{"compound": "Si(001)–YSi interface, with Bi segregation", "method": "r2SCAN with HSE06 band edges", "remark": "this method failed its lab check", "φ_Bn [eV]": 0.34, "φ_Bp [eV]": 0.78}
{"compound": "P63mc GaN(11-20) on C2/c BiO2(100)", "method": "r2SCAN+rVV10", "ideal work of separation (W_sep) [J/m2]": 1.02, "minimum distance across the interface d_min [Å]": 2.00, "interface dipole [eV]": 1.64}
{"compound": "2D heterostructure HfS₂/WTeS", "method": "HSE06 with r2SCAN's spin-orbit shift", "computed band gap of WTeS [eV]": 1.649, "computed band gap of HfS₂ [eV]": 2.007}
{"compound": "Sb on 6H-SiC(0001)", "method": "r²SCAN", "specific interfacial energy [J/m2]": 1.51}